Crystal & Case & Theory & Remark & Result \\
\hline
β-Si$_{3}$N$_{4}$(0001) functionalized with 6.0 NH$_{2}$ and 6.0 NH per square nanometer & reaction N-AlMe(OiPr)* + N2H4 → N-Al(OiPr)(NHNH2)* + CH4 (co-reactant's ligand exchange; following N-H* + AlMe2(OiPr) → N-AlMe(OiPr)* + CH4; the grafted Al is bonded to one N and two NH2 of the surface), A$_{cell}$ = 1.50 nm² & RPBE//r2SCAN+rVV10 & r2SCAN+rVV10 missed its lab check on barriers; a lower path may exist & activation barrier (largest rise from a minimum to a saddle) 1.56 eV; transition-state energy (relative to the separated reactants) 0.82 eV; reverse barrier (largest rise from a minimum to a saddle) 2.04 eV \\
clean Si$_{0.5}$Ge$_{0.5}$(100) p(2×2) with asymmetric dimers & etch step CH2F2(g) → CH2F (on 1 Ge) + F (on 1 Si) (CH2F2 breaking its C-F bond), A$_{cell}$ = 1.22 nm² & rev-vdW-DF2//r2SCAN+rVV10 & not checked against measurements; one random arrangement of the alloy & activation barrier (from the adsorbed state) 0.34 eV; transition-state energy (relative to the separated reactants) 0.11 eV; reverse barrier 2.28 eV; overall barrier (largest rise from any state to a later one) 0.34 eV \\